When ZnMgTe<sub>2</sub> in Pmn2<sub>1</sub> is calculated with DFT (r2SCAN), the heat of formation is -0.79 eV/atom.
We ran PET-MAD-S 1.6 (machine-learned potential) on BiFrBr<sub>6</sub> in R-3 and found that its heat of formation is -0.95 eV/atom.
When Mg<sub>2</sub>Cl<sub>3</sub>Br in Pmm2 is calculated with PET-OMat-S+D3(BJ) (machine-learned potential), the heat of formation is -1.94 eV/atom.
When BaSr2O3 in Immm is calculated with DFT (PBEsol), the heat of formation is -2.59 eV/atom.
When lanthanum aluminate in Imma is calculated with MS-PBEl (remark: doubtful: it includes the strain energy of another functional's geometry), the heat of formation is -3.31 eV/atom. When LaAlO3 (perovskite, R-3c) is measured, the formation enthalpy is -1801.6 kJ/mol (298 K).
When Mg2AgGaTe4 in I-42m is calculated with DFT (r2SCAN), the heat of formation is -0.69 eV/atom.
We ran r2SCAN+SOC on Al<sub>3</sub>CuZr<sub>3</sub>Ge<sub>2</sub> in P-62m (remark: doubtful: it includes the strain energy of another functional's geometry) and found that its heat of formation is -0.65 eV/atom.
When SrHfSi2O7 in Cmcm is calculated with DFT (LDA) (remark: doubtful: it includes the strain energy of another functional's geometry), the heat of formation is -3.32 eV/atom.